Calculated properties

an O vacancy with added F near the interface of La-doped HfO2/SiO2 on Si(001), 0.2 Å into the amorphous HfO2 from interface 2, the first interface of SiO2 with HfO2
functional: HSE06
remark: one site in one model; includes a wider rearrangement of the stack; a lower structure may be missing; not checked against measurements
binding energy (positive if bound) relative to interstitial F 4.0 Å into the amorphous HfO2 (Fermi level at the VBM of Si): 0.38 eV
binding energy (positive if bound) relative to interstitial F 4.0 Å into the amorphous HfO2 (Fermi level at mid-gap of Si): 0.38 eV
binding energy (positive if bound) relative to interstitial F 4.0 Å into the amorphous HfO2 (Fermi level at the CBM of Si): 0.38 eV

polar o-HfO₂ with 3.12% of the cations replaced by Si, stress-free, one quasi-random Hf31SiO64 cell, lowest unconstrained path found for polarization reversal in 32 formula units
functional: r²SCAN+rVV10
transition-state cell volume normalised by the number of cation sites: 33.16 Å3
computed band gap Eg (at the transition state): 5.2 eV

inward hopping of N atoms at the stepped (211) facet of Ir, 1.4 N atoms/nm², from its most stable site on the surface to that up to 2.15 Å deep
functional: RPBE on rescaled rev-vdW-DF2 geometries
overall energy barrier without zero-point correction: 2.47 eV

layered h-Al₀.₆₇Sc₀.₃₃N (constrained flat) with 18.8 cat.% Be and charge-compensating nitrogen vacancies (6.25% of N sites), stress-free, one quasi-random Al23Sc16Be9N45 cell
functional: HSE06 on r²SCAN+rVV10 geometries
remark: not checked against measurements
valence-band-edge shift from the wurtzite phase, referenced to the anions: 0.65 eV
E_CBM − E_CBM(wurtzite), aligned at the anions: 0.26 eV